Computed values

amorphous In-Zn-O with In:Zn = 1:3, O atom (bonded to 4 Zn; 3.08 Å from the defect) at an O vacancy (charge +2; the missing O was bonded to 1 In and 3 Zn; nearest metals Zn at 2.2 Å, Zn at 2.2 Å, In at 2.6 Å, Zn at 2.6 Å and Zn at 3.5 Å) | DFT-r2SCAN (remark: not checked against measurements; a learned potential made the glass; without the cell's charged background, about 0.2 eV higher per unit of positive charge; with the core hole its sign may differ) | O 1s BE shift (initial state only) vs. mean O BE of the defect-free film: 0.64 eV | defect-induced initial-state shift in the O 1s binding energy of the same atom: 0.31 eV
amorphous Ga-Zn-O with Ga:Zn = 2:1, O atom (bonded to 2 Ga and 1 Zn; 3.94 Å from the defect) at interstitial H (charge +1; as a hydroxyl; nearest metals Ga at 2.4 Å, Zn at 2.5 Å, Ga at 2.6 Å, Ga at 3.0 Å and Ga at 3.1 Å) | DFT-r2SCAN (remark: not checked against measurements; a learned potential made the glass; without the cell's charged background, about 0.2 eV higher per unit of positive charge; with the core hole its sign may differ) | O 1s BE shift (initial state only) vs. mean O BE of the defect-free film: -0.02 eV | defect-induced initial-state shift in the O 1s binding energy of the same atom: -0.02 eV
amorphous Ga-Zn-O with Ga:Zn = 1:2, O atom (bonded to 1 Ga and 2 Zn; 3.65 Å from the defect) at an O vacancy holding one H (charge +1; as H on metal; the missing O was bonded to 1 Ga and 2 Zn; nearest metals Ga at 1.8 Å, Zn at 1.9 Å, Zn at 2.6 Å, Zn at 3.4 Å and Ga at 3.4 Å) | DFT-r2SCAN (remark: not checked against measurements; a learned potential made the glass; without the cell's charged background, about 0.2 eV higher per unit of positive charge; with the core hole its sign may differ) | O 1s BE shift (initial state only) vs. mean O BE of the defect-free film: 0.20 eV | defect-induced initial-state shift in the O 1s binding energy of the same atom: 0.07 eV
amorphous form of Ga₂O₃, O atom (bonded to 3 Ga; 3.34 Å from the defect) at interstitial H (charge -1; as a hydroxyl; nearest metals Ga at 2.4 Å, Ga at 2.6 Å, Ga at 2.6 Å, Ga at 2.7 Å and Ga at 2.8 Å) | DFT-r2SCAN (remark: not checked against measurements; a learned potential made the glass; metals trap two of the electrons; includes a lasting rearrangement of the glass; without the cell's charged background, about 0.2 eV higher per unit of positive charge; with the core hole its sign may differ) | O 1s BE shift (initial state only) vs. mean O BE of the defect-free film: 0.15 eV | defect-induced initial-state shift in the O 1s binding energy of the same atom: -0.34 eV